Simulation summary

CH3OH on Rh(111) with 2.5 Me-amd nm⁻² preadsorbed, 1.57 nm² cell, Me-amd: N,N'-dimethylacetamidinate
functional: rev-vdW-DF2
remark: this method missed its lab check on clean surfaces; the clean surface's cell may differ in width; it binds differently on the clean surface
change in adsorption energy from the clean surface (positive if weaker): -0.08 eV

MoO2(acac)2 adsorbed on Mo(110) precovered with 9.1 NH per nm², 1.75 nm² cell, acac: acetylacetonate
functional: RPBE//rev-vdW-DF2
remark: the same calculation in rev-vdW-DF2 missed its lab check on clean surfaces; the layer rearranges into a higher form than its reference, and a lower one may exist; an adsorbed state may be short-lived; the layer has a lower arrangement that the search missed
change in adsorption energy from the clean surface (positive if weaker): 1.98 eV

Co(CO)3(NO) adsorbed on the H-precovered (12.8 nm⁻²), Co/Si-terminated CoSi(100) surface, 1.17 nm² surface supercell
functional: optB88-vdW//rev-vdW-DF2
remark: the same calculation in rev-vdW-DF2 missed its lab check on clean surfaces; the layer rearranges into a higher form than its reference, and a lower one may exist; an adsorbed state may be short-lived; it may split as it lands; a pose with a barely broken bond is lower
change in adsorption energy from the clean surface (positive if weaker): 1.28 eV

SiH3SiHSiH3 adsorbed on silicon-terminated Mo3Si(110) after deposition of 8.9 at./nm² of silicon, 1.35 nm² surface supercell
functional: r²SCAN+rVV10//rev-vdW-DF2
remark: the same calculation in rev-vdW-DF2 missed its lab check on clean surfaces; an adsorbate has partly split
change in adsorption energy from the clean surface (positive if weaker): 1.12 eV

Ni(CH2CHCH2)2 on the Ni/Si-terminated (111) surface of NiSi at an initial CH2CHCH2 coverage of 1.7 nm⁻², 1.16 nm² surface supercell
functional: optB88-vdW//rev-vdW-DF2
remark: the same calculation in rev-vdW-DF2 missed its lab check on clean surfaces; the layer rearranges into a higher form than its reference, and a lower one may exist; it binds differently on the clean surface
change in adsorption energy from the clean surface (positive if weaker): 1.09 eV

H2O2(ads) on CH2CHCH2-precovered Ir(111) with a CH2CHCH2 areal density of 2.9 × 10^14 cm⁻², 1.03 nm² surface supercell
functional: rev-vdW-DF2
remark: this method missed its lab check on clean surfaces; it binds differently on the clean surface
change in adsorption energy from the clean surface (positive if weaker): 0.08 eV

SiH3Cl adsorbed on Si-terminated NbSi2(10-12) precovered with 7.8 CH3 per nm², 1.53 nm² cell
functional: r²SCAN+rVV10//rev-vdW-DF2
remark: the same calculation in rev-vdW-DF2 missed its lab check on clean surfaces; the surface itself rearranges; the layer rearranges into a higher form than its reference, and a lower one may exist; an adsorbed state may be short-lived; may include a further rebuilding of the surface
change in adsorption energy from the clean surface (positive if weaker): 0.59 eV

SiH2I2 adsorbed on Si-terminated MnP-type RhSi(011) (axes b < a < c) precovered with 4.4 PF3 per nm², 1.58 nm² cell
functional: rev-vdW-DF2
remark: this method missed its lab check on clean surfaces; an adsorbed state may be short-lived; it may split as it lands; it binds differently on the clean surface
change in adsorption energy from the clean surface (positive if weaker): 0.41 eV

WO2Cl2 on Si-terminated tetragonal WSi2(112) with 5.6 preadsorbed I atoms per nm², 1.24 nm² surface supercell
functional: optB88-vdW//rev-vdW-DF2
remark: the same calculation in rev-vdW-DF2 missed its lab check on clean surfaces; the surface itself rearranges; the layer rearranges into a lower form than its reference; an adsorbed state may be short-lived; it may split as it lands; may include a further rebuilding of the surface
change in adsorption energy from the clean surface (positive if weaker): 1.75 eV

SiHCl3 adsorbed on Si-terminated TaSi2(10-12) precovered with 3.9 N(CH3)2 per nm², 1.53 nm² cell
functional: rev-vdW-DF2
remark: this method missed its lab check on clean surfaces; an adsorbed state may be short-lived
change in adsorption energy from the clean surface (positive if weaker): 0.06 eV

Al(CH3)2Cl adsorbed on Al-terminated RuAl(100) precovered with 3.1 (Cp) per nm², 1.61 nm² cell
functional: optB88-vdW//rev-vdW-DF2
remark: the same calculation in rev-vdW-DF2 missed its lab check on clean surfaces; the clean surface's cell may differ in width; it binds differently on the clean surface
change in adsorption energy from the clean surface (positive if weaker): 0.80 eV

Ta(CH3)3Cl2/Al3Ta(110) (Al termination, C2H5 precoverage 5.0 nm⁻²), 1.4 nm² surface supercell
functional: rev-vdW-DF2
remark: this method missed its lab check on clean surfaces; it binds differently on the clean surface
change in adsorption energy from the clean surface (positive if weaker): 0.14 eV

Al(dmap)(CH3)2 adsorbed on Al-terminated θ-CuAl2(001) precovered with 3.3 dmap per nm², 1.83 nm² cell, dmap: 1-dimethylamino-2-propoxide
functional: optB88-vdW//rev-vdW-DF2
remark: the same calculation in rev-vdW-DF2 missed its lab check on clean surfaces; it binds differently on the clean surface
change in adsorption energy from the clean surface (positive if weaker): 0.92 eV

Ti(CH3CH(CH3)O)4 adsorbed on Si-terminated C54-TiSi2(111) precovered with 8.8 Si per nm², 1.82 nm² surface supercell
functional: r²SCAN+rVV10//rev-vdW-DF2
remark: the same calculation in rev-vdW-DF2 missed its lab check on clean surfaces; the search may have missed a lower arrangement of the layer; the clean surface was searched harder than the layer; it binds differently on the clean surface
change in adsorption energy from the clean surface (positive if weaker): 0.19 eV

OOH(ads) on C2H5-precovered Ru(0001) with a C2H5 areal density of 5.9 × 10^14 cm⁻², 1.02 nm² surface supercell
functional: rev-vdW-DF2
remark: this method missed its lab check on clean surfaces; an adsorbed state may be short-lived; a bond is so stretched that an adsorbate may be little more than its pieces; includes a transfer of charge that depends on the cell, and is probably overstated
change in adsorption energy from the clean surface (positive if weaker): 0.72 eV

SiH2Cl2 adsorbed on Ni-terminated δ-Ni2Si(100) (axes b < a < c) precovered with 5.7 Cl per nm², 1.05 nm² cell
functional: r²SCAN+rVV10//rev-vdW-DF2
remark: the same calculation in rev-vdW-DF2 missed its lab check on clean surfaces; the layer rearranges into a higher form than its reference, and a lower one may exist; it may split as it lands
change in adsorption energy from the clean surface (positive if weaker): 0.55 eV